DFT results

With r2SCAN on HSE06 geometries, we obtain for B on Si's site next to C on Si's site in beta-Si3N4 (P63/m) (charge 0, spin 1/2, about C1 symmetry, nucleus: N with 3 Si at 1.75 to 1.76 Å, 2.78 Å from the atom with the most spin) a quadrupole coupling eQVzz/h of ¹⁴N of -1.86 MHz and a net spin on the atom (in its Voronoi cell) of 0.077 electrons.

With r2SCAN on HSE06 geometries, we obtain for a Zn dopant on a Ga site in gallium mononitride (charge 0, spin 1/2, about Cs symmetry, nucleus: N with 3 Ga at 1.94 to 1.95 Å and 1 Zn at 2.15 Å, with the most spin) a quadrupole coupling eQVzz/h of ¹⁴N of 1.23 MHz and a net spin on the atom (in its Voronoi cell) of 0.267 electrons.

With r2SCAN on HSE06 geometries, we obtain for antisite N on the O sublattice in sinoite (disilicon dinitride oxide) (charge +1, spin 1, about Cs symmetry, nucleus: N with 2 Si at 1.77 Å, part of the defect and with the most spin) (remark: HSE06, which gave the structure, may spread the hole too far) a quadrupole coupling eQVzz/h of ¹⁴N of -3.31 MHz and a net spin on the atom (in its Voronoi cell) of 1.411 electrons.